Computed values

HSE06 on r2SCAN geometries predicts that a Zn atom (bonded to 5 O at 2.00 to 2.28 Å) in a-InGaZnO (In:Ga:Zn = 3:2:1) (defect-free, quenched sample 5) (remark: such values missed their lab check; a learned potential made the glass) has a ⁶⁷Zn quadrupole coupling C_Q (eQV_zz/h) of 22.2 MHz.
LAK on r2SCAN geometries gives an H atom (neighbours Ga at 1.59 Å (which has 3 O), Zn at 1.78 Å (3 O); nearest O at 2.15 and 2.53 Å) at an O vacancy with one H 3.4 Å away (charge 0; as H on metal; the missing O was bonded to 1 In, 2 Ga and 1 Zn; the metals nearest to the vacant site are In at 1.8 Å, Zn at 2.0 Å, Ga at 2.5 Å, Ga at 3.2 Å and Ga at 3.3 Å) in a-InGaZnO (In:Ga:Zn = 1:2:1) (remark: not checked against measurements; a learned potential made the glass; this form is never the stable one in HSE06) a Fermi contact term of the ¹H hyperfine interaction of -5.1 MHz, a smallest-magnitude principal value of the ¹H hyperfine tensor of -2.4 MHz, a ¹H A-tensor principal value (middle by absolute value) of -6.2 MHz and a ¹H hyperfine interaction along the principal axis of strongest coupling of -6.7 MHz.
r2SCAN+rVV10 gives the ligand transfer Cl* + H(Me2amd) → Me2amd* + HCl (Me2amd = N,N'-dimethylacetamidinate), which hands Me2amd to a top La atom (originally bonded to 8 Cl) on LaCl$_{3}$(10$\bar{1}$0) facet (1.96 nm² cell) (remark: this method missed its lab check on barriers; a lower path may exist) a reaction barrier with respect to the adsorbed reactant of 1.87 eV, an energy of the TS referenced to the separated reactants of 0.38 eV, a reverse reaction barrier with the products still adsorbed of 0.04 eV and an E$_{a}$,overall (largest rise from any state to a later one, incl. desorption) of 2.03 eV.
HSE06 predicts that a defect pair of a Hf substitutional on Al and a N vacancy defect in aluminum nitride (charge +1, spin 1/2, about Cs symmetry, nucleus: Al with 4 N at 1.87 to 1.90 Å, 5.34 Å from the atom with the most spin, mean of 2 alike) has a quadrupole coupling constant C$_{Q}$(²⁷Al) of 1.83 MHz, an EFG asymmetry (V$_{xx}$ − V$_{yy}$)/V$_{zz}$ of 0.59, a Voronoi spin population of the atom of 0.006 electrons, a s contribution to the site's PAW-sphere spin magnetisation of 0.001 electrons, a p-orbital spin population in the atom's PAW sphere of 0.003 electrons and a d contribution to the site's PAW-sphere spin magnetisation of 0.002 electrons.